{"formula": "freestanding Hf0.5Zr0.5O2 membrane with (-111) faces and 3 cation layers, derived from the monoclinic P21/c polymorph", "case": "Hf and Zr in alternate planes, with 4 × (O replaced by 2 F) on each face per 44 Å² cell", "xc": "one-shot HSE06 on r2SCAN+rVV10 orbitals and geometries", "remark": "this method missed its lab check; the k-mesh can miss a band edge", "IP (bulk VBM, higher-vacuum-level side) [eV]": 10.32, "ionisation potential from the bulk valence band maximum at the lower-vacuum-level face [eV]": 10.28}
{"formula": "freestanding HfO2 membrane with (011) faces and 8 cation layers, derived from the polar oIII polymorph (Pca2_1)", "case": "polar axis c, bare", "xc": "one-shot HSE06 on r2SCAN+rVV10 orbitals and geometries", "remark": "not checked against measurements; it may have no barrier to the lower form; only metastable; the k-mesh can miss a band edge", "ionisation energy EI on the P+ side [eV]": 5.17, "E_vac − E_VBM at the negative polar surface [eV]": 7.23, "EA of the positively polarized surface [eV]": 1.49, "electron affinity of the negative polar surface [eV]": 3.55, "calculated band gap (counting any surface states) [eV]": 3.7}
{"formula": "freestanding HfO2 membrane with (-111) faces and 6 cation layers, derived from the monoclinic P21/c polymorph", "case": "with 2 H2O taken up on each face, doped with 1 Al for Hf and 1 interstitial H per 44 Å² cell, dopants in the second cation layer", "xc": "one-shot HSE06 on r2SCAN+rVV10 orbitals and geometries", "remark": "not checked against measurements; sensitive to the arrangement of H; the k-mesh can miss a band edge", "IP (surface near the dopants) [eV]": 7.15, "ionization energy at the surface far from the dopants [eV]": 7.28, "E_vac − E_CBM at the surface near the dopants [eV]": 1.33, "electron affinity of the far surface [eV]": 1.46, "calculated band gap (counting any surface states) [eV]": 5.8}
{"formula": "freestanding ZrO2 membrane with (001) faces and 6 cation layers, derived from the monoclinic P21/c polymorph", "case": "2×1 cell, bare, doped with 1 Ti for Zr per 54 Å² cell, dopants in the second cation layer", "xc": "r2SCAN+rVV10", "remark": "not checked against measurements; the k-mesh can miss a band edge", "IP (surface near the dopants) [eV]": 8.10, "ionization energy at the surface far from the dopants [eV]": 8.07, "E_vac − E_CBM at the surface near the dopants [eV]": 4.59, "electron affinity of the far surface [eV]": 4.56, "calculated band gap (counting any surface states) [eV]": 3.5}